Calculated properties

decomposition Al(C₂H₅)₃Cl* → Al(C₂H₅)₂Cl* + C₂H₅* on θ-CuAl₂(101) with Al/Cu termination
functional: harmonic transition-state theory on rev-vdW-DF2
remark: this method missed its lab check on barriers; an earlier saddle may be higher; only an estimate, as no saddle converged
lg(k_fwd/s⁻¹) at 200 °C: 10.7
lg(k_fwd/s⁻¹) at 300 °C: 11.0
lg(k_fwd/s⁻¹) at 400 °C: 11.3
log10 of the reverse rate coefficient in s⁻¹ per surface site at 300 °C, for unit coverages of the reacting species: 3.7

Ir(acac)(CO)₂* = Ir(acac)(CO)* + CO* on Si-covered Ir(211), 2.2 Si per nm², 1.82 nm² cell, acac: acetylacetonate
functional: harmonic transition-state theory on RPBE//rev-vdW-DF2
remark: may be too fast, as any rise to the separated fragments isn't counted
lg(k_fwd/s⁻¹) at 200 °C: 13.0
lg(k_fwd/s⁻¹) at 300 °C: 13.1
lg(k_fwd/s⁻¹) at 400 °C: 13.1
log₁₀ of the surface reaction probability per collision from the gas phase at 300 °C: 0.0

Mo(CO)₆* dissociating to Mo(CO)₅* + CO* on Mo/Si-terminated tetragonal MoSi₂ (110)
functional: harmonic transition-state theory on RPBE//rev-vdW-DF2
remark: DFT didn't follow the whole path; the saddle is mainly another motion than the bond's breaking; the reactant is unbound in this method, so this means little
lg(k_fwd/s⁻¹) at 200 °C: 9.3
lg(k_fwd/s⁻¹) at 300 °C: 9.8
lg(k_fwd/s⁻¹) at 400 °C: 10.2

reaction Rh(EtCp)(cod)* → Rh(cyclo[C(CHCH3)CHCHCHCH])(cod)* + H* on Rh(100), cod: 1,5-cyclooctadiene
functional: harmonic transition-state theory on r²SCAN+rVV10//rev-vdW-DF2
remark: the same calculation in rev-vdW-DF2 missed its lab check on barriers; an adsorbed state has a lower form, perhaps behind a barrier
lg(k_fwd/s⁻¹) at 200 °C: 11.9
lg(k_fwd/s⁻¹) at 300 °C: 12.1
lg(k_fwd/s⁻¹) at 400 °C: 12.2

dissociation of adsorbed Al(CH₃)₃F into adsorbed Al(CH₃)₃ and F on the C-covered, Al-terminated Al₃Ta(110) surface (8.6 C nm⁻²), slab area 1.4 × 10⁻¹⁴ cm² per cell
functional: harmonic transition-state theory on optB88-vdW//rev-vdW-DF2
remark: the same calculation in rev-vdW-DF2 missed its lab check on clean surfaces' barriers; the surface itself rearranges; the layer rearranges into a lower form than its reference; the layer has a lower arrangement that the search missed; counts from the reactant's rearranged layer; may include a further rebuilding of the surface; further bonds break past the saddle
lg(k_fwd/s⁻¹) at 200 °C: 4.6
lg(k_fwd/s⁻¹) at 300 °C: 6.3
lg(k_fwd/s⁻¹) at 400 °C: 7.6

reaction Ti(HN(CH3)2)(N(CH3)2)(NH2)(Cp)* → Ti(N(CH3)2)(NH2)(Cp)* + HN(CH3)2* on N/Ti-terminated TiN(100)
functional: harmonic transition-state theory on RPBE//rev-vdW-DF2
lg(k_fwd/s⁻¹) at 200 °C: 10.7
lg(k_fwd/s⁻¹) at 300 °C: 11.1
lg(k_fwd/s⁻¹) at 400 °C: 11.4
log10 of the reverse rate coefficient in s⁻¹ per surface site at 300 °C, for unit coverages of the reacting species: -1.8

dissociation of adsorbed Si₂H₆ into 2 adsorbed SiH₃ on Ru(10-15) at an O precoverage of 8.9 nm⁻², slab area 1.35 × 10⁻¹⁴ cm² per cell
functional: harmonic transition-state theory on r²SCAN+rVV10//rev-vdW-DF2
remark: the same calculation in rev-vdW-DF2 missed its lab check on clean surfaces' barriers; it may split as it lands; the layer rearranges into a higher form than its reference, and a lower one may exist; the search may have missed a lower arrangement of the layer
lg(k_fwd/s⁻¹) at 200 °C: 7.5
lg(k_fwd/s⁻¹) at 300 °C: 8.5
lg(k_fwd/s⁻¹) at 400 °C: 9.1

the reaction Al(CH3)2Cl* → Al(CH3)Cl* + CH3* on Al-terminated RuAl(100) precovered with 2.5 (EtCp) per nm², 1.61 nm² cell
functional: harmonic transition-state theory on RPBE//rev-vdW-DF2
remark: the barrier may be too high, as the path starts above the reactants' lowest state; the saddle has no imaginary mode on a rigid slab; the layer rearranges into a higher form than its reference, and a lower one may exist; the search may have missed a lower arrangement of the layer; may be too fast, as any rise to the separated fragments isn't counted; the reactant is unbound in this method, so this means little
lg(k_fwd/s⁻¹) at 200 °C: 1.2
lg(k_fwd/s⁻¹) at 300 °C: 3.2
lg(k_fwd/s⁻¹) at 400 °C: 4.6

cleavage of adsorbed CH₃CH(CH₃)OH to adsorbed CH₃CH(CH₃)O plus adsorbed H on Mo(110) precovered to 1.1 PhMe per nm², slab area 1.75 × 10⁻¹⁴ cm² per cell
functional: harmonic transition-state theory on r²SCAN+rVV10//rev-vdW-DF2
remark: the same calculation in rev-vdW-DF2 missed its lab check on clean surfaces' barriers; may be too fast, as any rise to the separated fragments isn't counted
lg(k_fwd/s⁻¹) at 200 °C: 12.1
lg(k_fwd/s⁻¹) at 300 °C: 12.3
lg(k_fwd/s⁻¹) at 400 °C: 12.4

reaction CHCCH* → CHC* + CH* on Ni/Si-terminated NiSi(111) precovered with 13.0 O per nm², slab area 1.16 × 10⁻¹⁴ cm² per cell
functional: harmonic transition-state theory on RPBE//rev-vdW-DF2
remark: the surface itself rearranges; the layer rearranges into a lower form than its reference; the layer has a lower arrangement that the search missed; the barrier may be too high, as the path starts above the reactants' lowest state; counts from the reactant's rearranged layer; the top may be too high, as its layer is in a higher form than the reactant's; may include a further rebuilding of the surface
lg(k_fwd/s⁻¹) at 200 °C: -12.2
lg(k_fwd/s⁻¹) at 300 °C: -7.8
lg(k_fwd/s⁻¹) at 400 °C: -4.6

reaction iPr-amd* → CH3CH(CH3)NCCH3* + CH3CH(CH3)N* on Al-terminated NiAl(100), iPr-amd: N,N'-diisopropylacetamidinate
functional: harmonic transition-state theory on r²SCAN+rVV10//rev-vdW-DF2
remark: the same calculation in rev-vdW-DF2 missed its lab check on barriers
lg(k_fwd/s⁻¹) at 200 °C: 10.9
lg(k_fwd/s⁻¹) at 300 °C: 11.1
lg(k_fwd/s⁻¹) at 400 °C: 11.3
log10 of the reverse rate coefficient in s⁻¹ per surface site at 300 °C, for unit coverages of the reacting species: 5.6

the reaction Si2Cl6* → SiCl2SiCl3* + Cl* on Ni-terminated δ-Ni2Si(100) (axes b < a < c) precovered with 1.9 CH2CHCH2 per nm², 1.05 nm² cell
functional: harmonic transition-state theory on optB88-vdW//rev-vdW-DF2
remark: the same calculation in rev-vdW-DF2 missed its lab check on clean surfaces' barriers; the saddle is mainly another motion than the bond's breaking; may be too fast, as any rise to the separated fragments isn't counted
lg(k_fwd/s⁻¹) at 200 °C: 9.2
lg(k_fwd/s⁻¹) at 300 °C: 9.8
lg(k_fwd/s⁻¹) at 400 °C: 10.1

reaction Hf(N(CH3)2)2(NH3)(Cp)* → Hf(HN(CH3)2)(N(CH3)2)(NH2)(Cp)* on Hf/N-terminated HfN(100)
functional: harmonic transition-state theory on optB88-vdW//rev-vdW-DF2
remark: the same calculation in rev-vdW-DF2 missed its lab check on barriers; a much lower path may exist; further bonds break past the saddle
lg(k_fwd/s⁻¹) at 200 °C: 0.3
lg(k_fwd/s⁻¹) at 300 °C: 2.5
lg(k_fwd/s⁻¹) at 400 °C: 4.1
lg(k_rev/s⁻¹) at 300 °C: -3.3

reaction SiHCl₃* → SiHCl₂* + Cl* on Si-terminated MnP-type RhSi(011) (axes b < a < c) precovered with 10.1 F per nm², slab area 1.58 × 10⁻¹⁴ cm² per cell
functional: harmonic transition-state theory on optB88-vdW//rev-vdW-DF2
remark: the same calculation in rev-vdW-DF2 missed its lab check on clean surfaces' barriers; the surface itself rearranges; the layer rearranges into a lower form than its reference; the layer has a lower arrangement that the search missed; counts from the reactant's rearranged layer; the top may be too high, as its layer is in a higher form than the reactant's; may include a further rebuilding of the surface
lg(k_fwd/s⁻¹) at 200 °C: -9.3
lg(k_fwd/s⁻¹) at 300 °C: -5.6
lg(k_fwd/s⁻¹) at 400 °C: -3.0

elementary step IrH(PF₃)₄* → IrH(PF₃)₃* + PF₃* on Si-terminated IrSi(011) (b < a < c setting)
functional: harmonic transition-state theory on r²SCAN+rVV10//rev-vdW-DF2
remark: the same calculation in rev-vdW-DF2 missed its lab check on barriers
lg(k_fwd/s⁻¹) at 200 °C: 11.6
lg(k_fwd/s⁻¹) at 300 °C: 11.8
lg(k_fwd/s⁻¹) at 400 °C: 12.0
log10 of the reverse rate coefficient in s⁻¹ per surface site at 300 °C, for unit coverages of the reacting species: -8.5

the reaction SiH3Cl* → SiH3* + Cl* on Si-terminated NbSi2(10-12) precovered with 13.7 Si per nm², 1.53 nm² cell
functional: harmonic transition-state theory on r²SCAN+rVV10//rev-vdW-DF2
remark: the same calculation in rev-vdW-DF2 missed its lab check on clean surfaces' barriers; the layer has a lower arrangement that the search missed
lg(k_fwd/s⁻¹) at 200 °C: 5.0
lg(k_fwd/s⁻¹) at 300 °C: 6.2
lg(k_fwd/s⁻¹) at 400 °C: 7.1
log₁₀ of the surface reaction probability per collision from the gas phase at 300 °C: -5.6

the reaction SiH2Cl2* → SiH2Cl* + Cl* on Co/Si-terminated CoSi(100) precovered with 0.6 iPr-dad per nm², 1.56 nm² cell, iPr-dad: 1,4-diisopropyl-1,4-diazabutadiene
functional: harmonic transition-state theory on rev-vdW-DF2
remark: this method missed its lab check on clean surfaces' barriers; an adsorbed state may be short-lived; the barrier may be far too high, as the path may not begin at the reactant's lowest pose
lg(k_fwd/s⁻¹) at 200 °C: 7.5
lg(k_fwd/s⁻¹) at 300 °C: 8.4
lg(k_fwd/s⁻¹) at 400 °C: 9.1

reaction Al(C2H5)(EtCp)* → Al(EtCp)* + C2H5* on Al-terminated Ni2Al3(10-11)
functional: harmonic transition-state theory on rev-vdW-DF2
remark: this method missed its lab check on barriers; an adsorbate's ring lies on the surface, and has nearly left its metal; the barrier may be too low, as DFT didn't follow the whole path; the barrier may be far too high, as the path may not begin at the reactant's lowest pose
lg(k_fwd/s⁻¹) at 200 °C: 7.0
lg(k_fwd/s⁻¹) at 300 °C: 8.1
lg(k_fwd/s⁻¹) at 400 °C: 8.9

the reaction cyclo[C(CH3)(SiH)CHCHCHCH]* → cyclo[C(CH3)(Si)CHCHCHCH]* + H* on Si-terminated HfSi(210) (axes b < c < a)
functional: harmonic transition-state theory on rev-vdW-DF2
remark: this method missed its lab check on barriers
lg(k_fwd/s⁻¹) at 200 °C: 7.9
lg(k_fwd/s⁻¹) at 300 °C: 8.9
lg(k_fwd/s⁻¹) at 400 °C: 9.6
log10 of the reverse rate coefficient in s⁻¹ per surface site at 300 °C, for unit coverages of the reacting species: 10.7

reaction Ti(N(CH3)2)4* → Ti(CH3NCH2)(N(CH3)2)3* + H* on Si-terminated C54-TiSi2(111) precovered with 7.7 CH3 per nm², slab area 1.82 × 10⁻¹⁴ cm² per cell
functional: harmonic transition-state theory on optB88-vdW//rev-vdW-DF2
remark: the same calculation in rev-vdW-DF2 missed its lab check on clean surfaces' barriers; the surface itself rearranges; may be too fast, as any rise to the separated fragments isn't counted
lg(k_fwd/s⁻¹) at 200 °C: -5.6
lg(k_fwd/s⁻¹) at 300 °C: -2.6
lg(k_fwd/s⁻¹) at 400 °C: -0.4
log10 of the unblocked reaction probability per gas-surface encounter at 300 °C (no blocking by the layer): -14.5

SiCl₄(a) → SiCl₃(a) + Cl(a) on Si-terminated t-WSi₂(112) predosed to a coverage of 2.4 O atoms/nm², slab area 1.24 × 10⁻¹⁴ cm² per cell
functional: harmonic transition-state theory on RPBE//rev-vdW-DF2
remark: the layer rearranges into a lower form than its reference; the layer has a lower arrangement that the search missed; counts from the reactant's rearranged layer; the top may be too high, as its layer is in a higher form than the reactant's; the reactant is unbound in this method, so this means little
lg(k_fwd/s⁻¹) at 200 °C: 0.8
lg(k_fwd/s⁻¹) at 300 °C: 2.9
lg(k_fwd/s⁻¹) at 400 °C: 4.3

the reaction SiH2Cl2* → SiH2Cl* + Cl* on Si-terminated TaSi2(10-12) precovered with 15.7 F per nm², 1.53 nm² cell
functional: harmonic transition-state theory on rev-vdW-DF2
remark: this method missed its lab check on clean surfaces' barriers; the surface itself rearranges; the layer rearranges into a lower form than its reference; it may split as it lands; the layer has a lower arrangement that the search missed; counts from the reactant's rearranged layer; the top may be too high, as its layer is in a higher form than the reactant's; the search may have missed a lower arrangement of the layer; may include a further rebuilding of the surface
lg(k_fwd/s⁻¹) at 200 °C: -19.8
lg(k_fwd/s⁻¹) at 300 °C: -14.3
lg(k_fwd/s⁻¹) at 400 °C: -10.4

*CH₃NH₂ → *CH₃NH + *H over Pt(111)
functional: harmonic transition-state theory on r²SCAN+rVV10//rev-vdW-DF2
remark: the same calculation in rev-vdW-DF2 missed its lab check on barriers
lg(k_fwd/s⁻¹) at 200 °C: 0.7
lg(k_fwd/s⁻¹) at 300 °C: 2.9
lg(k_fwd/s⁻¹) at 400 °C: 4.5
log10 of the reverse rate coefficient in s⁻¹ per surface site at 300 °C, for unit coverages of the reacting species: 5.8
log₁₀ of the surface reaction probability per collision from the gas phase at 300 °C: -0.4

decomposition of chemisorbed or physisorbed CH₃F to surface-bound CH₃ and F on Co/Si-terminated CoSi₂(110)
functional: harmonic transition-state theory on rev-vdW-DF2
remark: this method missed its lab check on barriers
lg(k_fwd/s⁻¹) at 200 °C: 4.3
lg(k_fwd/s⁻¹) at 300 °C: 5.8
lg(k_fwd/s⁻¹) at 400 °C: 6.8
log10 of the reverse rate coefficient in s⁻¹ per surface site at 300 °C, for unit coverages of the reacting species: -9.5
log₁₀ of the surface reaction probability per collision from the gas phase at 300 °C: -6.6